Calculated properties

Compound & Space group & System & Method & Result \\
\hline
BiGaPt2Hf2 & I-42d & - & r2SCAN meta-GGA & average volume per atom 21 A^3/atom \\
NiLaSi2 & Cmmm & - & r2SCAN meta-GGA & ε_2^inter(0.5 eV) 35; ε_2^inter(0.75 eV) 22; ε_2^inter(1 eV) 26; ε_2^inter(1.25 eV) 25; ε_2^inter(1.5 eV) 22; ε_2^inter(2 eV) 21 \\
InZnHf2 & P4/mmm & - & r2SCAN meta-GGA & abs(C_Q) for Zn 14.1 MHz; highest NQR transition frequency for Zn 4.23 MHz; principal EFG component V_zz at the In site -13.1 ×10²¹ V/m²; EFG asymmetry parameter η at the In site 0.00; abs(C_Q) for In 245 MHz; highest NQR transition frequency for In 40.8 MHz \\
AlNi4Y4 & C2/m & - & r2SCAN meta-GGA & stiffness matrix element C11 101 GPa; stiffness matrix element C12 78.7 GPa; stiffness matrix element C13 73.5 GPa; stiffness matrix element C22 114 GPa; stiffness matrix element C23 88.8 GPa; stiffness matrix element C33 101 GPa \\
Al2PtIr & P4/mmm & Ir-193 Mossbauer data & r2SCAN meta-GGA & Ir isomer shift relative to Ir metal -0.57 mm/s \\
VHfBr6 & P-31m & - & r²SCAN+U+rVV10 & electron effective mass in the ab plane 9.7 m_0; electron effective mass m_e* along the c direction 0.65 m_0 \\
MnCaKCl6 & C2/c & - & r²SCAN+U+rVV10 & electron m* (∥ b) 12 m_0; effective mass of electrons at an angle of 21° to [101] 16 m_0 \\
Pd2Sr3RaO4F4 & P4mm & - & HSE06 hybrid DFT & calculated energy band gap 0.2 eV \\